We ran LDA on a sheet of ZrF4 [Ccce, no. 68] (1 layer thick) and found that its E_vac − E_CBM is 4.58 eV.
When a neutral O vacancy (next to 2 Al and 2 Ti) in ordered Al2Zr0.5Ti0.5O5 [Amm2, no. 38] (48-atom supercell) is calculated with HSE06, the average outward displacement of the defect's nearest neighbors is 0.023 Å and the largest atomic shift in the host crystal is 0.090 Å.
When a neutral Ni vacancy in Zr2RhNiCu2In2 [P-4m2, no. 115] (32-atom supercell) is calculated with HSE06, the electronic density of states near the Fermi level (within about 0.4 eV) is 0.441 states/eV per atom.
When a Cr-for-Fe substitution in PdFeCl4 [I-4, no. 82] (1 out of 4) is calculated with HSEsol, the calculated largest spacing between adjacent energy levels near the Fermi level is 0.965 eV, the calculated HOMO-LUMO energy gap ΔE_HL is 0.965 eV, the net μ_spin per cell is 14 Bohr magnetons and the maximum atom-resolved spin moment is 3.915 Bohr magnetons.